First-principles data

Within PBEsol ΔSCF on r²SCAN+rVV10 geometries, a surface O atom (bonded to Si, and to Al of the adsorbate; 0.3 Å below the adsorbate-free surface's top heavy atom) beside the adsorbed product of the step O-AlMe(OiPr)* + H → O-Al(OiPr)(CH2)* + H2 (earlier: AlMe2(OiPr) monomer binds at O-H and loses Me as CH4) on α-cristobalite SiO2(101) with 4.9 single silanols per nm² (coverage 0.61 per nm²) (remark: its lab check passed, but had no case like this; the product may have lower forms) is found to have an O 1s core ionization energy (relative to the vacuum level of the surface with no adsorbate, calibrated using one experimental peak) of 536.81 eV and a ΔBE(O 1s) vs. the substrate peak of -1.14 eV.